Computed values

Compound & Symmetry & Theory & Result \\
\hline
CuYSb$_2$ & P4/nmm & r²SCAN & states at Fermi level with spin-orbit coupling 0.29 per eV per atom \\
AgAu5Sb6 & C2/m & r²SCAN & states at Fermi level with spin-orbit coupling 0.47 per eV per atom \\
Pb$_2$PdLi$_2$ & Fddd & r²SCAN & states at Fermi level with spin-orbit coupling 0.37 per eV per atom \\
Re$_2$Eu$_2$O$_7$ & Ima2 & r²SCAN & states at Fermi level with spin-orbit coupling 0.79 per eV per atom \\
CrTaSi & Pnma & r²SCAN & states at Fermi level with spin-orbit coupling 0.22 per eV per atom; cohesive energy with spin-orbit coupling 5.67 eV/atom \\
Ti2NbSb2 & Cmc21 & r²SCAN & states at Fermi level with spin-orbit coupling 0.79 per eV per atom \\
GaIr$_2$Y$_3$ & P4/mmm & r²SCAN & states at Fermi level with spin-orbit coupling 0.44 per eV per atom \\
Ir$_8$Rh$_2$V & C2/m & r²SCAN & states at Fermi level with spin-orbit coupling 0.91 per eV per atom; cohesive energy with spin-orbit coupling 6.22 eV/atom \\